Calculations on hexagonal SrNiO<sub>3</sub> (P6<sub>3</sub>/mmc) (-3% uniaxial strain along [1-100]) with PET-OMat-S+D3(BJ) (machine-learned potential) yield an energy relative to the unstrained cell of 5.614 meV/atom and a uniaxial stress, positive in tension of -5.071 GPa. Calculations on ordered WSe<sub>1.25</sub>S<sub>0.75</sub> (Cm) (+1.5% uniaxial strain along [010], other dimensions held) with rev-vdW-DF2 yield an energy relative to the unstrained cell of 2.634 meV/atom and a uniaxial stress, positive in tension of 2.944 GPa.